Simulation summary

PET-OMAD-S (machine-learned potential) gives ordered GaAs0.75Sb0.25 (P-43m, No. 215) a HV (empirical estimate) of 5.350 GPa, a polycrystalline longitudinal sound velocity of 4.464 km/s, a vt (polycrystal) of 2.565 km/s and a ΘD (elastic) of 293.6 K.

GFN1-xTB (tight binding) gives Ga2Al2PAs3 (F-43m, No. 216) a HV (empirical estimate) of 4.772 GPa, a polycrystalline longitudinal sound velocity of 5.047 km/s, a vt (polycrystal) of 2.762 km/s and a ΘD (elastic) of 324.8 K.